First-principles data

With r2SCAN meta-GGA, we obtain for an O atom (bonded to 1 In, 1 Ga and 2 Zn; 3.15 Å from the defect) at an O vacancy (charge 0; the missing O was bonded to 1 In, 1 Ga and 1 Zn; nearest metals In at 1.4 Å, Ga at 1.6 Å, Zn at 2.3 Å, Zn at 2.8 Å and Zn at 3.0 Å) in non-crystalline InGaZnO₄ (remark: such values missed their lab check; a learned potential made the glass; the sign means little, as η is near 1) a C_Q (e²qQ/h) of ¹⁷O of -3.99 MHz and an EFG asymmetry parameter η of 0.94.
Calculations on an O atom (bonded to 2 In and 1 Ga; 2.88 Å from the defect) at an O vacancy holding two H (charge 0; as two H on metals; the missing O was bonded to 3 In; nearest metals In at 2.0 Å, In at 2.2 Å, In at 2.3 Å, Ga at 3.0 Å and Zn at 3.1 Å) in amorphous indium gallium zinc oxide with an atomic ratio of In:Ga:Zn = 4:2:3 with r2SCAN meta-GGA (remark: such values missed their lab check; a learned potential made the glass) yield a C_Q (e²qQ/h) of ¹⁷O of 4.53 MHz and an EFG asymmetry parameter η of 0.78.
With LAK on r2SCAN geometries, we obtain for an O atom (bonded to 1 In and 2 Ga; 3.79 Å from the defect) at an O vacancy holding one H (charge -1; as H on metal; the missing O was bonded to 1 In and 2 Ga; nearest metals Ga at 1.9 Å, Ga at 2.0 Å, In at 2.2 Å, In at 3.1 Å and Ga at 3.2 Å) in amorphous In-Ga-O with In:Ga = 1:1 (remark: such values missed their lab check; a learned potential made the glass; it may ionize in a larger cell; metals trap two of the electrons, and in HSE06 such forms are almost never as stable as charge +1) a C_Q (e²qQ/h) of ¹⁷O of 4.41 MHz.
Calculations on an O atom (bonded to 1 In and 2 Ga; 2.64 Å from the defect) at an O vacancy holding one H (charge -1; as H on metal; the missing O was bonded to 2 In and 1 Ga; nearest metals Ga at 1.8 Å, In at 2.2 Å, In at 2.2 Å, Ga at 3.4 Å and In at 3.5 Å) in amorphous indium gallium zinc oxide with an atomic ratio of In:Ga:Zn = 2:3:1 with HSE06 on r2SCAN geometries (remark: such values missed their lab check; a learned potential made the glass; it may ionize in a larger cell; metals trap two of the electrons, and in HSE06 such forms are almost never as stable as charge +1; includes a lasting rearrangement of the glass) yield a C_Q (e²qQ/h) of ¹⁷O of 5.53 MHz.
With r2SCAN meta-GGA, we obtain for an O atom (bonded to 1 In and 2 Ga at 1.85 to 2.14 Å) in amorphous indium gallium zinc oxide with an atomic ratio of In:Ga:Zn = 2:2:1 (pristine, quenched model 8) (remark: such values missed their lab check; a learned potential made the glass) a C_Q (e²qQ/h) of ¹⁷O of 5.21 MHz and an EFG asymmetry parameter η of 0.59.
Calculations on an O atom (bonded to 1 In and 3 Zn at 1.96 to 2.14 Å) in amorphous In-Zn-O with In:Zn = 1:5 (pristine, quenched model 1) with LAK on r2SCAN geometries (remark: such values missed their lab check; a learned potential made the glass) yield a C_Q (e²qQ/h) of ¹⁷O of -1.96 MHz.
Calculations on an O atom (bonded to 3 In and 1 Zn; to 2 In and 1 Zn without the defect; 3.31 Å from the defect) at interstitial H (charge +1; as a hydroxyl; nearest metals Zn at 2.2 Å, Ga at 2.5 Å, In at 2.6 Å, In at 2.9 Å and In at 2.9 Å) in amorphous indium gallium zinc oxide with an atomic ratio of In:Ga:Zn = 3:1:2 with LAK on r2SCAN geometries (remark: such values missed their lab check; a learned potential made the glass) yield a C_Q (e²qQ/h) of ¹⁷O of 1.49 MHz.
Calculations on an O atom (bonded to 1 In and 3 Zn; 3.81 Å from the defect) at an O vacancy holding one H (charge -1; as H on metal; the missing O was bonded to 2 In and 2 Zn; nearest metals In at 2.2 Å, In at 2.2 Å, Zn at 2.5 Å, Zn at 2.9 Å and Zn at 3.0 Å) in amorphous In-Ga-Zn oxide (In:Ga:Zn = 2:1:2) with r2SCAN meta-GGA (remark: such values missed their lab check; a learned potential made the glass; it may ionize in a larger cell; metals trap two of the electrons, and in HSE06 such forms are almost never as stable as charge +1; includes a lasting rearrangement of the glass) yield a C_Q (e²qQ/h) of ¹⁷O of 1.30 MHz and an EFG asymmetry parameter η of 0.11.